First-principles data

[r2SCAN+rVV10 with HSE06 band edges] cubic RbF(100) on top of tetragonal ZnAl2Se4(100): VBO (RbF − ZnAl2Se4) = -0.0662 eV, CBO (RbF − ZnAl2Se4) = 4.45 eV